Simulation summary

c-Si, substitutional As neighboring N in an interstitial position, charge +1, spin 1/2, about C1 symmetry, nucleus: Si with 4 Si at 2.33 to 2.36 Å, 3.72 Å from the atom with the most spin, the lower in isotropic coupling's size of 2 such
functional: HSE
remark: this charge is never the stable one; the isotropic part lacks core polarization
isotropic ²⁹Si hyperfine coupling a: -24.2 MHz
axial ²⁹Si hyperfine coupling b (A∥ = a + 2b): -3.37 MHz

beta-Si3N4, Sn at the Si position, charge -1, spin 1/2, about Cs symmetry, nucleus: Si with 4 N at 1.67 to 1.76 Å, 3.02 Å from the atom with the most spin, mean of 2 alike
functional: r2SCAN on HSE06 geometries
remark: this charge is never the stable one; the isotropic part lacks core polarization
isotropic ²⁹Si hyperfine coupling a: 3.99 MHz
axial ²⁹Si hyperfine coupling b (A∥ = a + 2b): -1.18 MHz

zinc-blende SiGe, Si monovacancy, an ordered alloy, charge -3, spin 1/2, about C2v symmetry, nucleus: Si with 4 Ge at 2.40 to 2.44 Å, 4.47 Å from the atom with the most spin, mean of 4 alike
functional: DD-PBE0 on HSE06 geometries
remark: rough, as it's sensitive to the k-mesh; the isotropic part lacks core polarization
isotropic ²⁹Si hyperfine coupling a: -6.33 MHz
axial ²⁹Si hyperfine coupling b (A∥ = a + 2b): -1.64 MHz

alpha-quartz SiO2, B at the Si position neighboring Ge at the Si position, charge 0, spin 1/2, about C1 symmetry, nucleus: Si with 4 O at 1.61 to 1.62 Å, 3.65 Å from the atom with the most spin
functional: DD-PBE0 on HSE06 geometries
remark: the isotropic part lacks core polarization
isotropic ²⁹Si hyperfine coupling a: 0.83 MHz
axial ²⁹Si hyperfine coupling b (A∥ = a + 2b): -0.31 MHz

sinoite (Si2N2O), Zn at the Si position, charge -1, spin 1/2, about C1 symmetry, nucleus: Si with 1 O at 1.62 Å and 3 N at 1.71 to 1.73 Å, 1.73 Å from the atom with the most spin, the higher in isotropic coupling's size of 2 such
functional: PBEsol on HSE06 geometries
remark: the isotropic part lacks core polarization
isotropic ²⁹Si hyperfine coupling a: 20.7 MHz
axial ²⁹Si hyperfine coupling b (A∥ = a + 2b): -0.17 MHz

4H-SiC, P at the C position neighboring H in an interstitial position, 4H polytype, charge +1, spin 1/2, on the hexagonal site of C, about Cs symmetry, nucleus: Si with 3 C at 1.85 to 1.86 Å, 1 H at 1.95 Å and 1 P at 2.16 Å, 1.95 Å from the atom with the most spin
functional: r2SCAN on HSE06 geometries
remark: this charge is never the stable one; the isotropic part lacks core polarization
isotropic ²⁹Si hyperfine coupling a: -64.6 MHz
axial ²⁹Si hyperfine coupling b (A∥ = a + 2b): -4.00 MHz